{"formula": "SrLaC₄ (strontium lanthanum carbide)", "sg": "No. 12", "xc": "r2SCAN", "width of the clear window above the lowest plasmon [eV]": 0.40, "width of the hyperbolic range of photon energy [eV]": 0.11, "chroma C*": 47, "lightness L*": 37, "redness a*": 46, "yellowness b*": 8}